DFT results

- baddeleyite (zirconia), Ru substituting for Zr (RuZr), charge -1, spin 1/2, about C1 symmetry, nucleus: Zr with 7 O at 2.05 to 2.27 Å, 3.17 Å from the atom with the most spin: DD-PBE0 on HSE06 geometries (remark: hardly checked against measurements for such a metal; the isotropic part lacks core polarization) ⁹¹Zr anisotropic hyperfine coupling constant b (A∥ = a + 2b) -0.74 MHz
- HZO (space group Pc), complex formed by Al substituting for Hf and W substituting for Hf (AlHf–WHf), polar orthorhombic phase, Hf and Zr in alternate (001) planes, charge -2, spin 3/2, about C1 symmetry, nucleus: Zr with 7 O at 2.05 to 2.29 Å, 3.42 Å from the atom with the most spin: HSE (remark: hardly checked against measurements for such a metal; the isotropic part lacks core polarization) ⁹¹Zr anisotropic hyperfine coupling constant b (A∥ = a + 2b) -0.31 MHz